formula & symmetry & theory & E_f [eV atom⁻¹] \\
\hline
SnHg₂Se₂Te & Immm & DFT-PBEsol & -0.22 \\